DFT results

MACE-MPA-0 (machine-learned potential) predicts that NiPt₅Fe₂ (I4/mmm) (biaxial ε∥ = -3.6%, (001) plane) has a lowest optical phonon at the zone centre (negative if imaginary) of 58.29 cm⁻¹.
PET-OMat-S (machine-learned potential) predicts that MoRuNi₂ (I4/mmm) has a bulk modulus of 235 GPa.